Simulation summary

With r2SCAN on HSE06 geometries, we obtain for the Mg-C pair (Mg_Si–C_O) in alpha-quartz silicon(IV) oxide (charge -1, spin 1/2, about C1 symmetry, nucleus: O with 2 Si at 1.59 to 1.63 Å, 2.87 Å from the atom with the most spin) an eQV_zz/h at the ¹⁷O nucleus of -5.21 MHz and a ∫(ρ↑ − ρ↓) dV over the atom's Voronoi cell of 0.021 electrons.